First-principles data

With HISS, we obtain for intermetallic Ru2Co in P-3m1 a N(E) within ~0.2 eV of EF of 0.402 states/eV per atom, a spin polarization P close to the Fermi level of 2.80 % and a maximum spin magnetic moment on a single atom of 2.002 Bohr magnetons.
With r2SCAN, we obtain for a (100)-oriented surface of niobium cobalt phosphide (NbCoP) in Pnma (12.1 Å film) a theoretical electronic band gap of 0.00 eV.
Calculations on InGa3Al4N6P2 in Cm with r2SCAN yield a conduction-band effective mass of 0.36 m0.
Calculations on hafnium vanadium molybdenum oxide (HfV2MoO6) in R3 with r2SCAN yield an atomic volume of 10.8 Å³/atom.
With r2SCAN, we obtain for a (11-20)-oriented film of zirconium tantalum tungsten carbide (ZrTa2WC4) (about 8 Å thick, with V for the outermost Ta) a work function φ of 3.86 eV.
With HSE06, we obtain for a (110)-oriented surface of intermetallic TaNbMoMn in F-43m (8.8 Å film) a theoretical electronic band gap of 0.00 eV.
With r²SCAN+SOC, we obtain for intermetallic Ir2ZnGa in P4/mmm a N(E) within ~0.2 eV of EF of 0.232 states/eV per atom and a mean Fermi velocity ⟨vF⟩ of 9.060 10⁵ m/s.
Calculations on substitutional oxygen on the phosphorus site (next to 3 Hf and 3 Ti) in hafnium titanium bismuth phosphide (Hf3TiBi2P2) in P3m1 (12.5% O) with r²SCAN+SOC yield a N(E) within ~0.4 eV of EF of 0.353 states/eV per atom.
Calculations on the (100) surface of In4AlP4Sb in I-4m2 (4.2 Å film) with r2SCAN (remark: doubtful: it includes the strain energy of another functional's geometry) yield a surface energy γ of 0.55 J/m².
With r2SCAN, we obtain for a (100)-oriented surface of intermetallic IrPt3 in P4/nmm (6.9 Å film) (remark: doubtful: it includes the strain energy of another functional's geometry) a surface energy γ of 2.25 J/m².
With r2SCAN, we obtain for a (010)-oriented surface of zirconium nickel boride (ZrNi5B2) in Immm (15.2 Å film) a N(E) within ~0.2 eV of EF of 0.465 states/eV per atom.
With r2SCAN, we obtain for intermetallic Ti3Ta2NbRu6 in I4mm a N(E) within ~0.4 eV of EF of 1.038 states/eV per atom.